LaInS3 (P21/m, #11) / r²SCAN+rVV10 / volume: 26.3 Å³ per atom
olivine-type NaLuGeO4 / r2SCAN / volume: 13.3 Å³ per atom
FrK2Sc(PO4)2 (P-3m1, #164) / r2SCAN / volume: 15.0 Å³ per atom
LaAu3 (P63/mmc, #194) / r2SCAN / volume: 22.7 Å³ per atom